We ran r2SCAN on Ni2IrZn (Cmmm, orthorhombic) and found that its reflectance at a wavelength of 450 nm is 57 %, its reflectance at a wavelength of 550 nm is 63 %, its reflectance at a wavelength of 633 nm is 68 % and its reflectance at a wavelength of 650 nm is 68 %.